Computed values

Q: What does DFT (PBEsol) give for BiO₆ScSr₂ (R3̄)?
A: The theoretical density is 6.329 g/cm3, the mean NN distance is 2.169 Å, the lattice constant a is 5.829 Å, the c is 14.05 Å and the average distance from Sr to its 12 nearest neighbors is 2.913 Å.

Task: estimate the DFT (r2SCAN) result for GaGe₃Ta₄V₄ (P2/m).
Answer: K_0 201 GPa

Task: estimate the hybrid DFT (HSE06) result for Ag₁₃Al₂Ga₁₁O₂₆ (P1̄) (closely spaced impurity pair).
Answer: minimum Al–Al separation 2.940 Å

Task: estimate the DFT (r2SCAN) result for NbS₃Se₃Ta₃ (Pm).
Answer: transverse wave speed c_T in a polycrystalline solid 2.416 km s⁻¹ and Debye temperature from elastic wave velocities 297.4 K

Q: What does r2SCAN+rVV10 give for the N_S defect (next to 1 Mg and 3 Zn) in MgS₃Zn₂ (Pmn2₁) (on 1 of 12 sublattice sites)?
A: The theoretical widest gap in the density of states around E_F is 2.770 eV and the theoretical energy of the lowest unoccupied state relative to the highest occupied state is 0.000 eV.

Task: estimate the DFT (r2SCAN) result for the neutral Vac_F defect in F₆HfMn (Fm3̄m) (32-atom host supercell).
Answer: average outward breathing displacement of the defect's nearest neighbours -0.144 Å and max. displacement of host atoms 0.261 Å

Task: estimate the HSE12s result for GeN₂Sr₆ (C2/m).
Answer: DOS near E_F (about ±0.2 eV) 0.464 states/eV per atom

Q: What does DFT (r2SCAN) give for a (100)-oriented surface of Cu₂S₄SiSr (I4̄2m) (12.3 Å thick)?
A: The conduction band minimum below the vacuum level is 3.11 eV.

Q: What does DFT (r2SCAN) give for the Cd_In defect (10-fold site) in BaIn₉Rh₂ (P6/mmm) (on 1 of 18 sublattice sites)?
A: The DOS near E_F (about ±0.4 eV) is 0.239 states/eV per atom.

Q: What does hybrid DFT (HSE06) give for H substituting for F (site 1 of 2) in Cd4OF6 (P42/nmc) (1 in 24)?
A: The substitution energy E_sub is 3.99 eV.

Q: What does DFT (r2SCAN) give for the Fe_Pd defect in a sheet of GePdS₃ (on 1 of 4 sublattice sites) (remark: doubtful)?
A: The theoretical widest gap in the density of states around E_F is 0.497 eV.

Q: What does DFT (PBEsol) give for Ga substituting for As in HfCo4As2 (P42/mnm) (1 in 8)?
A: The DOS near E_F (about ±0.4 eV) is 1.067 states/eV per atom, the spin polarisation in the vicinity of the Fermi level is -17.30 %, the cell spin magnetic moment is 9.127 μ_B and the maximum atom-resolved spin moment is 0.668 μ_B.

Q: What does hybrid DFT (HSE06) give for CuInHfSe4 (Imma)?
A: The theoretical widest gap in the density of states around E_F is 0.916 eV and the theoretical energy of the lowest unoccupied state relative to the highest occupied state is 0.916 eV.

Q: What does PBEsol+DMFT give for the Co_Ni defect (next to 12 Ni) in CrNi₇ (Fm3̄m) (on 1 of 28 sublattice sites)?
A: The largest persistent d-electron local moment in the paramagnet is 3.037 μ_B and the largest instantaneous d-shell moment m_inst is 3.428 μ_B.

Task: estimate the DFT (PBEsol) result for KSb2Se4 (P-1).
Answer: theoretical widest gap in the density of states around E_F 0.885 eV and theoretical energy of the lowest unoccupied state relative to the highest occupied state 0.885 eV

Q: What does DFT (r2SCAN) give for the neutral Vac_Au defect in Ag₂AuIn (I4/mmm) (36-atom host supercell)?
A: The DOS near E_F (about ±0.4 eV) is 0.291 states/eV per atom.